According to r²SCAN, a (010) slab of MgCu2SiSe3Te [Cm] (4.1-Å-thick slab) has a CBM depth below vacuum of 3.6 eV. At the vdW-DF2 level, Se_{Te}⁰ in a sheet of ordered MoSe1.5Te0.5 (36 atoms per supercell) (remark: doubtful) shows a CBM depth below vacuum of 4.4 eV. At the vdW-DF3-opt1 level, a sheet of HfPt2S6 [R-3] (2 layers) shows a CBM depth below vacuum of 4.9 eV. According to r²SCAN, the (010) surface of In2Ga2As3Sb [Cm] (4.2 Å film) has a CBM depth below vacuum of 3.6 eV. According to rVV10, a sheet of GeGaSbSe [P3m1] (1L) (remark: doubtful) has a CBM depth below vacuum of 4.6 eV. According to r²SCAN, a (110) slab of ordered RbCl0.8I0.2 [I4/mmm] (10.1-Å-thick slab) has a CBM depth below vacuum of 1.0 eV. At the rev-vdW-DF2 level, a (010) slab of Ba2CaIn2Sb4 [C2/m] (5.1-Å-thick slab) shows a CBM depth below vacuum of 3.6 eV. At the HSE level, a (11-20) slab of Rb2NaMnH6 [P-3m1] (5.9-Å-thick slab) shows a CBM depth below vacuum of 1.3 eV. According to BEEF-vdW, the (110) surface of cubic Cs2NaAlF6 [Fm-3m] (12.1 Å film) has a CBM depth below vacuum of 2.4 eV. According to HSE06+D3, a sheet of RhTeBr [P21/m] (thickness of 4 layers) has a CBM depth below vacuum of 5.2 eV. According to GGA-PBEsol, a (101) slab of LiYS2 [I41/amd] (9.7-Å-thick slab) has a CBM depth below vacuum of 3.6 eV. At the HSE level, a (0001) slab of Sr3RhN3 [P63/m] (5.3-Å-thick slab) (remark: doubtful) shows a CBM depth below vacuum of 2.4 eV. According to PBEsol+D3, a (11-20) slab of HgSbP [P3m1] (9.6-Å-thick slab) has a CBM depth below vacuum of 4.2 eV. According to HSE, the (11-20) surface of RbMgSbBr6 [P312] (14.1 Å film) has a CBM depth below vacuum of 3.5 eV. According to HSE, a (11-20) slab of GeSi6C [R3m] (9.2-Å-thick slab) (remark: doubtful) has a CBM depth below vacuum of 4.9 eV. According to HSE, a (010) slab of ordered In0.2Al0.8P0.8As0.2 [Imm2] (7.9-Å-thick slab) has a CBM depth below vacuum of 4.1 eV.